BaCu2 intermetallic in P6/mmm, No. 191 | isotropic Eliashberg theory in PBEsol | Tc (isotropic Migdal–Eliashberg): 0.0 K
cubic Laves phase Al2Lu in Fd-3m, No. 227 | isotropic Eliashberg theory in PBEsol | Tc (isotropic Migdal–Eliashberg): 0.2 K; vs measured: superconducting temperature = 1.02 K (C15 (Cu2Mg type))
La2Mg intermetallic in I4/mmm, No. 139 | isotropic Eliashberg theory in PBEsol | Tc (isotropic Migdal–Eliashberg): 4.3 K
A15 PtNb3 in Pm-3n, No. 223 | isotropic Eliashberg theory in PBEsol | Tc (isotropic Migdal–Eliashberg): 17.4 K; vs measured: superconducting temperature = 10.9 K (A15, annealed at 900 C, order parameter 1.00)
magnesium iridium hydride (Mg2IrH6) in Fm-3m, No. 225 | isotropic Eliashberg theory in PBEsol | Tc (isotropic Migdal–Eliashberg): 130.6 K
Sc2ReOs3 intermetallic in P6_3/mmc, No. 194 | isotropic Eliashberg theory in PBEsol | Tc (isotropic Migdal–Eliashberg): 11.4 K
Ir3Si in I4/mcm | isotropic Eliashberg theory in PBEsol | Tc (isotropic Migdal–Eliashberg): 1.0 K
Hf4RuPd intermetallic in P4/mmm, No. 123 | isotropic Eliashberg theory in PBEsol | Tc (isotropic Migdal–Eliashberg): 0.4 K